DFT results

| crystal | symmetry | case | functional | remark | result |
|---|---|---|---|---|---|
| tetragonal Sc3Rh2Pt | P4/mmm, tetragonal | - | DFT (r2SCAN) | - | Drude plasma energy (mean over directions) 5.392 eV; Drude plasma energy (in the basal plane) 4.841 eV; Drude plasma energy (along c) 6.353 eV; resistivity times mean free path, ρλ (mean over directions) 11.54 10⁻¹⁶ Ω m²; resistivity times mean free path, ρλ (in the basal plane) 13.71 10⁻¹⁶ Ω m²; resistivity times mean free path, ρλ (along c) 8.771 10⁻¹⁶ Ω m² |
| orthorhombic Ag3Sn | Pmm2, orthorhombic | - | DFT (PBEsol) | - | Drude plasma energy (mean over directions) 7.282 eV; resistivity times mean free path, ρλ (mean over directions) 10.95 10⁻¹⁶ Ω m² |
| trigonal La3Te2S | P-3m1, trigonal | pressure: 4 GPa | DFT (PBEsol) | doubtful: two programs disagree under PBEsol | Drude plasma energy (mean over directions) 3.983 eV; Drude plasma energy (along c) 4.156 eV |
| tetragonal La2CaAl | P4/mmm, tetragonal | - | DFT (r2SCAN) | doubtful: two programs disagree under PBEsol | Drude plasma energy (mean over directions) 2.658 eV; Drude plasma energy (along c) 2.519 eV |
| tetragonal Zr2MoPd | P4/mmm, tetragonal | constrained to the Ta2MoPd lattice | DFT (PBEsol) | doubtful: the differences between the cells may be largely numerical noise or rounding | Drude plasma energy (mean over directions) 4.165 eV; Drude plasma energy (in the basal plane) 4.103 eV; Drude plasma energy (along c) 4.287 eV; resistivity times mean free path, ρλ (mean over directions) 14.02 10⁻¹⁶ Ω m²; resistivity times mean free path, ρλ (in the basal plane) 13.80 10⁻¹⁶ Ω m²; resistivity times mean free path, ρλ (along c) 14.47 10⁻¹⁶ Ω m² |
| cubic Al3Si | Pm-3m, cubic | constrained to the Al3Ge lattice | r²SCAN+D3(BJ) | - | Drude plasma energy (mean over directions) 12.05 eV; resistivity times mean free path, ρλ (mean over directions) 5.176 10⁻¹⁶ Ω m² |
| tetragonal YIn2Al | P4/mmm, tetragonal | - | DFT (r2SCAN) | - | Drude plasma energy (mean over directions) 6.318 eV; Drude plasma energy (in the basal plane) 6.466 eV; Drude plasma energy (along c) 6.009 eV; resistivity times mean free path, ρλ (mean over directions) 11.73 10⁻¹⁶ Ω m²; resistivity times mean free path, ρλ (in the basal plane) 11.12 10⁻¹⁶ Ω m²; resistivity times mean free path, ρλ (along c) 13.16 10⁻¹⁶ Ω m² |
| tetragonal HfTiCu | P4/mmm, tetragonal | - | DFT (r2SCAN) | - | Drude plasma energy (mean over directions) 3.069 eV; Drude plasma energy (in the basal plane) 3.352 eV; Drude plasma energy (along c) 2.404 eV; resistivity times mean free path, ρλ (mean over directions) 19.05 10⁻¹⁶ Ω m²; resistivity times mean free path, ρλ (in the basal plane) 15.67 10⁻¹⁶ Ω m²; resistivity times mean free path, ρλ (along c) 33.53 10⁻¹⁶ Ω m² |
| rhombohedral Y2IrNi3 | R-3m, rhombohedral | - | DFT (PBEsol) | doubtful | Drude plasma energy (mean over directions) 3.648 eV; Drude plasma energy (in the basal plane) 3.642 eV; Drude plasma energy (along c) 3.661 eV |
| TaMoZn4 | F-43m | - | DFT (PBEsol) | - | Drude plasma energy (mean over directions) 3.434 eV; resistivity times mean free path, ρλ (mean over directions) 16.22 10⁻¹⁶ Ω m²; Poisson's ratio (Hill average) 0.250; longitudinal speed of sound in a polycrystal 5.508 km/s; transverse speed of sound in a polycrystal 3.178 km/s; elastic Debye temperature 437.3 K |
| cubic MgYRh4 | F-43m, cubic | - | DFT (PBEsol) | - | Drude plasma energy (mean over directions) 4.382 eV; resistivity times mean free path, ρλ (mean over directions) 11.58 10⁻¹⁶ Ω m²; Poisson's ratio (Hill average) 0.320; longitudinal speed of sound in a polycrystal 5.497 km/s; transverse speed of sound in a polycrystal 2.830 km/s; elastic Debye temperature 371.0 K |
| trigonal Cu3Zn2Sb | P-3m1, trigonal | - | DFT (PBEsol) | - | Drude plasma energy (mean over directions) 8.161 eV; Drude plasma energy (in the basal plane) 7.561 eV; Drude plasma energy (along c) 9.243 eV; resistivity times mean free path, ρλ (mean over directions) 8.263 10⁻¹⁶ Ω m²; resistivity times mean free path, ρλ (in the basal plane) 9.420 10⁻¹⁶ Ω m²; resistivity times mean free path, ρλ (along c) 6.634 10⁻¹⁶ Ω m² |